Computed values

According to r²SCAN+D3(BJ), a 2D sheet of NbHf2Te6 in C2/m (2 layers) has a nearest-neighbor distance averaged over all atoms of 2.843 Å, a thickness between the outermost atoms of 10.58 Å and a mean layer spacing of 6.995 Å.
According to r²SCAN+D3(BJ)-ATM, O substituting for N in ScZrN2 in R-3m (1 in 14) has a DOS near E_F (about ±0.4 eV) of 0.237 states/eV per atom.